Simulation summary

Cs2Tl3Cl5 (C2/m), (010) surface, 9.1 Å film by SG4 -> electron affinity χ 1.26 eV
AuNaI3 (C2/m, no. 12), (010) facet, 8.1 Å thick by hybrid DFT (HSE06) -> electron affinity χ 5.12 eV
Pb3S2Se (Immm, no. 71), (100) facet, 8.4 Å thick by HISS -> electron affinity χ 3.15 eV
MgCd2HgTe4, (11-20) film, about 9 Å thick, with Se for the outermost Te by HSEsol -> electron affinity χ 4.16 eV
Hf2Pt2S3Se5, Te substituting for S (site 1 of 3) in a sheet, 1 in 9 by BEEF-vdW -> electron affinity χ 5.18 eV
ordered In0.75Ga0.25P (I-42m, no. 121), (100) facet, 11.5 Å thick by DFT (r2SCAN) -> electron affinity χ 4.02 eV
CdTlSb (Pnma, no. 62), (010) facet, 9.9 Å thick by vdW-DF-C09 -> electron affinity χ 3.67 eV
alpha-quartz GeO2, (10-11) facet, 6.9 Å thick by DFT-PBEsol -> electron affinity χ 6.03 eV
SrCaTe4 (P4/nbm), (100) surface, 13.7 Å film by hybrid DFT (HSE06) -> electron affinity χ 3.58 eV
Ba2CN2Br2 (C2/m, no. 12), (010) facet, 9.2 Å thick by DFT (r2SCAN) -> electron affinity χ 1.30 eV
TlAt (Fm-3m, no. 225), (001) facet, 10.5 Å thick by PBEsol+SOC -> electron affinity χ 3.63 eV
CdZnO2 (Cmc21), (110) surface, 9.1 Å film by HSE12 (remark: doubtful: the cells may differ in a second way, such as a distortion that only some of them made, so their differences needn't come from the stated change) -> electron affinity χ 4.40 eV
Ca4O3F2 (C2/m, no. 12), (110) facet, 12.6 Å thick by DFT-PBEsol -> electron affinity χ 1.52 eV
Sr2SiO4 (P2_1/m, no. 11), (010) facet, 14.2 Å thick by DFT-PBEsol -> electron affinity χ 1.88 eV
ordered Sc0.5In0.5N (P3m1, no. 156), (11-20) facet, 8.9 Å thick by N12 -> electron affinity χ 3.13 eV
gamma-TeO2 (P2_12_12_1, no. 19), (100) facet, 4.3 Å thick by DFT (r2SCAN) -> electron affinity χ 2.26 eV